Within r2SCAN+rVV10 on rescaled r2SCAN geometries, the bound vacancy–phosphorus pair in Ru (P6_3/mmc, no. 194) (P adjacent to 12 Ru) (remark: not checked against measurements; the small cell strains the interstitial, raising its energy) is found to have an interstitial P–vacancy binding energy without zero-point correction (positive = attractive) of 6.12 eV and a P–vacancy binding energy (relative to interstitial P, positive for attraction, with r2SCAN ZPE correction) of 6.19 eV.

The bound P–vacancy pair, with the vacancy on the Ti site, in TiSi2 (Fddd, no. 70) (P coordination: 7 Si + 4 Ti, one Si relocated (Si site → Ti site)) was studied in PBEsol on rescaled r2SCAN geometries (remark: not checked against measurements; a lower, broken-up form of the interstitial isn't counted), where its interstitial P–vacancy binding energy without zero-point correction (positive = attractive) equals 2.58 eV and its P–vacancy binding energy (relative to interstitial P, positive for attraction, with r2SCAN ZPE correction) equals 2.59 eV.

Within r2SCAN+rVV10 on rescaled r2SCAN geometries, the bound P–vacancy pair, with the vacancy on the Al site, in TiAl (P4/mmm, no. 123) (P adjacent to 8 Ti and 4 Al) (remark: not checked against measurements; run without spin, though r2SCAN would give the crystal moments) is found to have an interstitial P–vacancy binding energy without zero-point correction (positive = attractive) of 4.63 eV and a P–vacancy binding energy (relative to interstitial P, positive for attraction, with r2SCAN ZPE correction) of 4.68 eV.

Within r2SCAN+rVV10 on rescaled r2SCAN geometries, P trapped at a vacancy of Ir in IrAl (Pm-3m) (P next to 8 Al and 6 Ir) (remark: not checked against measurements; the real crystal is probably full of vacancies, unlike this ideal one; the small cell strains the interstitial, raising its energy) is found to have an interstitial P–vacancy binding energy without zero-point correction (positive = attractive) of 4.06 eV and a P–vacancy binding energy (relative to interstitial P, positive for attraction, with r2SCAN ZPE correction) of 4.10 eV.

Within DFT (r2SCAN), the bound vacancy–phosphorus pair in Rh (Fm-3m, no. 225) (P adjacent to 12 Rh) (remark: not checked against measurements) is found to have an interstitial P–vacancy binding energy without zero-point correction (positive = attractive) of 2.86 eV.

Within RPBE on rescaled r2SCAN geometries, P trapped at a vacancy of Al in Al3Sc (Pm-3m) (P next to 4 Sc and 8 Al) (remark: not checked against measurements) is found to have an interstitial P–vacancy binding energy without zero-point correction (positive = attractive) of 2.81 eV and a P–vacancy binding energy (relative to interstitial P, positive for attraction, with r2SCAN ZPE correction) of 2.84 eV.